Simulation summary

With r2SCAN-L, we obtain for GaSe (space group P63/mmc) an electronic density of states near the Fermi level (within about 0.2 eV) of 0.377 states/eV per atom, a Fermi-surface average of vF of 6.829 10⁵ m/s and an E − E(I4/mmm) of 88.78 meV/atom.